Computed values

1. Y4CoPd (space group C2/c), (001) surface, 10.2 Å film: HSE work function 2.98 eV